Computed values

WC run on LiBr (P63/mmc) (remark: doubtful) finished: hole mass (harmonic mean over directions) = 1.463 m_e
PBEsol run on YGa2AlN4 (I-4m2) finished: hole mass (harmonic mean over directions) = 0.314 m_e
PBEsol run on SnHfSi2O8 (Imm2) finished: hole mass (harmonic mean over directions) = 1.590 m_e
r2SCAN run on YScIn2N4 (Pm), +3% biaxial strain in the (001) plane finished: hole mass (harmonic mean over directions) = 0.707 m_e, mean in-plane stress, positive in tension = 11.10 GPa
PBEsol run on Ni3SO6 (R3) finished: hole mass (harmonic mean over directions) = 2.347 m_e, largest spin moment on one atom = 1.394 μB
PBEsol run on Cs2SrV4O12 (P4/mmm), uniaxial strain ε = +1.5% along [001] finished: hole mass (harmonic mean over directions) = 2.903 m_e, energy relative to the unstrained cell = 0.670 meV/atom, uniaxial stress, positive in tension = 0.905 GPa
PBEsol run on GeSi5N8 (Pm), +2.4% biaxial strain in the (010) plane (remark: doubtful) finished: hole mass (harmonic mean over directions) = 5.292 m_e, energy relative to the unstrained cell = 18.90 meV/atom
PBEsol run on Ba3HfTi2O9 (Amm2) (remark: doubtful) finished: hole mass (harmonic mean over directions) = 1.208 m_e
GLLB-SC run on HfCl4 (P2/c), -1% uniaxial strain along [001] (remark: doubtful) finished: hole mass (harmonic mean over directions) = 1.754 m_e
rVV10 run on Ge2Sc2Te5 (P-3m1) finished: hole mass (harmonic mean over directions) = 0.818 m_e
PBEsol run on GaBAl4N6 (Cm) finished: hole mass (harmonic mean over directions) = 0.772 m_e
GFN1-xTB (tight binding) run on AlB7P8 (Fmm2) finished: hole mass (harmonic mean over directions) = 0.961 m_e
PBE+D3(BJ) run on ZrPtS4 (P2/m), uniaxial strain ε = +1.5% along [010] finished: hole mass (harmonic mean over directions) = 0.500 m_e, energy relative to the unstrained cell = 1.910 meV/atom, uniaxial stress, positive in tension = 2.176 GPa
r2SCAN+D3(BJ)-ATM run on CaZnO2 (R3m), R3m configuration, 38% heteroatomic pairs (remark: doubtful) finished: hole mass (harmonic mean over directions) = 1.273 m_e
optB88-vdW run on InGa3B2N6 (P3m1) finished: hole mass (harmonic mean over directions) = 0.648 m_e
PBE run on TiSn2GeO8 (Cmm2) finished: hole mass (harmonic mean over directions) = 1.606 m_e